DFT results

At the r2SCAN+rVV10 level, the reaction O-H* + O-Ni(acac)* → (O)2Ni* + Hacac (later ligand exchange; following O-H* + Ni(acac)2 → O-Ni(acac)* + Hacac; the grafted Ni is bonded to one O, one OH and one Si of the surface) on amorphous SiO$_2$ with 4.1 OH/nm² (1.45 nm² surface cell) (remark: a structure isn't fully relaxed; one patch of a glass that a learned potential made) shows a ΔZPE‡ of -0.16 eV.